Simulation summary

HSE06 on r2SCAN geometries run on amorphous phase of InGaZnO₄ (3 K/ps quench), O atom (bonded to 2 In and 1 Zn; 3.86 Å from the defect) at an O vacancy holding one H (charge -1; as H on metal; the missing O was bonded to 2 Ga and 1 Zn; nearest metals Ga at 1.6 Å, Zn at 1.7 Å, Ga at 2.1 Å, Ga at 3.1 Å and Zn at 3.5 Å) (remark: such values missed their lab check; a learned potential made the glass; it may ionize in a larger cell; metals trap two of the electrons, and in HSE06 such forms are almost never as stable as charge +1) finished: nuclear quadrupole coupling constant C_Q of ¹⁷O = 5.75 MHz